Simulation summary

DFT (r2SCAN) gives Ga₄Ge₃O₁₂ (space group C2/m) a compression modulus of 198 GPa.
DFT (PBEsol) gives HgTaO₃ (space group P4₁2₁2) an atomic volume of 14.9 Å3/atom.
hybrid DFT (HSE06) predicts that GaSbO₄ (space group Cmmm) (temperature: 300) has a lattice thermal conductivity along the most conductive direction at 300 K from the Boltzmann transport equation with HSE06 of 44.54 W/(m K), an average isotopically pure lattice thermal conductivity at 300 K (BTE, HSE06) of 33.57 W/(m K), a 4-phonon scattering normalised by total scattering for heat-transporting modes at 300 K (phonon Boltzmann equation, HSE06 hybrid DFT) of 5.0 %, a κ-weighted median phonon MFP (HSE06, BTE, 300 K) of 63.8 nm, a lattice thermal conductivity κa at 300 K (Boltzmann transport, HSE06 hybrid functional) of 37.13 W/(m K) and a lattice contribution to the thermal conductivity along b at 300 K (Boltzmann transport, HSE06 hybrid functional) of 17.82 W/(m K).
r²SCAN+U gives Mo₂O₄(P₂O₇) (space group Cc) a crystal density of 3.49 g/cm³.
a learned potential, at 300 K with vibrations, on a structure that the potential relaxed and DFT didn't predicts that Cu₄Cd₂Zn (space group R-3) has a vibrationally corrected equilibrium volume at 300 K (machine learning interatomic potential) of 14.72 Å3/atom.
hybrid DFT (HSE06) gives Tl₂Ca₂Pb₂Mg₃Ge₄S₁₆ (space group I-42d) an atomic volume of 24.0 Å3/atom.
r²SCAN+rVV10 predicts that a (101) slab of CsMoOBr₃F₂ (space group P-1) has a specific surface energy of 0.16 J m-2.
r²SCAN, with independent particles predicts that IrGe (space group Pnma) has an extinction coefficient k of the film at 193 nm of 2.48, a film refractive index at 193 nm of 2.50 and a layer thickness d (OD = 3, λ = 193 nm) of 41 nm.
r²SCAN+U predicts that TiVO3 (space group C2/m) has an elastic shear modulus of 80 GPa and a Young's modulus of elasticity of 205 GPa.
DFT (PBEsol) gives Hg₃InS₄ (space group I-42m) an elastic shear modulus of 9 GPa and a Young's modulus of elasticity of 26 GPa.
DFT (r2SCAN) gives the (11-22) surface of MgCo6Si6 (space group P6/mmm) (no spin) a workfunction of 4.39 eV.
DFT (r2SCAN) gives Y₂NiBe₂Si (space group Pmm2) (spin-orbit: if heavy) an ωln of 21.4 meV, a r2SCAN London penetration depth λL in the clean limit, including any SOC correction of 60 nm, a clean-limit coherence length (r2SCAN, with any SOC correction) of 492 nm and a λ⟨ω²⟩ (r2SCAN, with any SOC correction) of 396 meV².
DFT (r2SCAN) predicts that Co₃TiO₈ (space group P2₁/c) has an atomic volume of 9.0 Å3/atom.
r²SCAN+U predicts that Lu3Cu6ScIn2O12 (space group C2/m) has a crystal density of 6.81 g/cm³ and an energy relative to competing phases of 28 meV per atom.
DFT (r2SCAN) predicts that CaHf3C2N2 (space group R-3m) has a crystal density of 10.21 g/cm³, an energy relative to competing phases of 21 meV per atom, a cohesive energy per atom of 7.18 eV atom⁻¹ and a DOS at EF of 0.09 per eV per atom.
hybrid DFT (HSE06) gives ordered Mg₃As₁.₅P₀.₅ (space group Ia-3) a calculated smallest direct gap of 2.00 eV.
r²SCAN+rVV10 predicts that InGeSiP (space group Pmm2) has a frequency of the lowest Γ-point optical mode of 56 cm-1, a wavenumber of the highest vibrational mode at the Brillouin zone center with TO–LO splitting of 449 cm-1 and a Pekar factor 1/ε∞ − 1/ε_0 of 0.0101.
DFT (r2SCAN) gives Nb₄CoSi (space group P4/mcc) an elastic shear modulus of 109 GPa and a Young's modulus of elasticity of 276 GPa.
r²SCAN+rVV10 predicts that CaSi₂Se₂ (space group P-3m1) has an energy relative to competing phases of 123 meV per atom.
r²SCAN+rVV10 gives Ba₁₆GeO₁₇ (space group P1) an atomic volume of 20.8 Å3/atom.
r²SCAN+rVV10 gives BaSn3S4 (space group Pm) a maximum directional lattice thermal conductivity at 300 K from the Boltzmann transport equation with r2SCAN of 1.57 W/(m K).
r²SCAN+rVV10 predicts that Rb2Te2 (space group P63/mmc) has a crystal density of 3.91 g/cm³, an energy relative to competing phases of 31 meV per atom and a cohesive energy per atom of 2.67 eV atom⁻¹.
ensemble Monte Carlo (on r²SCAN's valleys corrected by HSE06) predicts that YBi₂O₄Cl (space group P4/mmm) (bands: hse06, direction: fastest, kelvin: 300, field: 300, length: 50) has an electron peak velocity v_peak of 2.14 10⁷ cm/s, an electric field to reach 90% of the maximum electron drift velocity of 230 kV/cm, an electron drift velocity vd at E = 300 kV/cm of 2.14 10⁷ cm/s, an ensemble-averaged electron energy at a field strength of 300 kV/cm of 0.492 eV, an average electron transit velocity for the first 50 nm traveled in a 300 kV/cm field of 2.16 10⁷ cm/s and a MC-simulated electron mobility μn along the applied field of 170 cm² V⁻¹ s⁻¹.
hybrid DFT (HSE06) gives MgBe5N4 (space group P63mc) an atomic volume of 7.2 Å3/atom.
r²SCAN+rVV10 predicts that ordered Sn₀.₅Si₀.₅Se₂ (space group I-42m) has a compression modulus of 27 GPa.
r²SCAN, for the best-conducting or the mean polarisation predicts that SrBiTiNbO₆ (space group F-43m) has a lowest plasmon resonance energy (max-conductivity or avg. polarization) of 2.56 eV.
hybrid DFT (HSE06) predicts that Cs6Rb2HfSnO8 (space group Pc) has a calculated smallest direct gap of 4.08 eV and a calculated band gap with SOC of 3.99 eV.
r²SCAN+rVV10 predicts that Cu₂HgGeTeS₃ (space group Cm) has a crystal density of 6.00 g/cm³, an energy relative to competing phases of 69 meV per atom and a cohesive energy per atom of 3.39 eV atom⁻¹.
r²SCAN+U predicts that TaV₃O₄(PO₄)₄ (space group I4) has an E_form of -2.51 eV atom⁻¹.
the Boltzmann equation for a metal (r²SCAN, scaled by Ziman's formula, with PBEsol's spin-orbit correction) gives HfTaZnGa₄Ge (space group Pmm2) (spin-orbit: if heavy) a r2SCAN Ziman electron-phonon resistivity at 77 K, SOC-corrected where applicable of 2.30 μΩ-cm.
DFT (r2SCAN) predicts that EuZnIn (space group Pnma) has an E_form of -0.49 eV atom⁻¹.
DFT (r2SCAN) predicts that the (100) surface of Ni3GaB (space group Pm-3m) (no spin) has a workfunction of 4.93 eV.